DFT results

According to DFT-r2SCAN, a La_Zr-P_Si pair in zircon (ZrSiO4) (q = -2, point group C1) has a mean P–O distance (defect P to 3 O neighbours) of 1.565 Å and a net spin magnetic moment of 0 μB.